Zn-In-Al compound Zn2InAl2 (I4/mmm, #139) | HISS | density of states within about 0.2 eV of the Fermi level: 0.228 states/eV per atom
AgGa2AsS2 (I-4m2, #119), at p = 1 GPa | HSE | volume: 22 Å³/atom
CuC2NH2Br (P-1, #2) | DSH+SOC | calculated smallest direct gap: 3.874 eV
InAlPAs (R3m, #160) | GGA-PBEsol | formation energy: -0.3 eV/atom
AlInSiS (Cc, #9) | MS2 | mean electron effective mass: 0.51 m_e
Y-Au-In compound Y3Au2In (P4/mmm, #123), -2% (100) biaxial strain | GGA-PBEsol | lowest optical phonon at the zone centre (negative if imaginary): 48.24 cm⁻¹
SrRu2O6 (P-31m) | PBEsol+DMFT | largest lasting moment of a d shell in the paramagnet: 0.808 μB | largest instantaneous moment of a d shell: 1.862 μB | mass enhancement of the quasiparticles: 1.962
Na2ScCl5 (P4/mmm) | SCAN+rVV10 | volume: 28 Å³/atom
GaAl3As2PSb (Cm, #8) | r²SCAN+D3(BJ) | formation energy: -0.5 eV/atom
B2PAs (P-4m2, #115), at p = 8 GPa | DD-RSH-CAM | calculated smallest direct gap: 1.945 eV
cadmium lead selenide (CdPb2Se3) (P-3m1, #164) | GGA-PBEsol | volume: 26 Å³/atom
layered lithium niobite, uniaxial strain ε = -2% along [11-20] | r²SCAN+D3(BJ)-ATM | energy relative to the unstrained cell: 5.202 meV/atom | uniaxial stress, positive in tension: -8.953 GPa